First-principles data

Formula	System	Method	Remark	E_seg relative to a substitutional site in bulk Rh (negative if bound) [eV]
Mn segregated at the Σ7 (321)[1̄11] symmetric tilt grain boundary in fcc Rh	substituting for Rh 3.4 Å from the boundary plane, one solute atom per 0.81 nm²	r²SCAN	this method missed its lab check	-0.07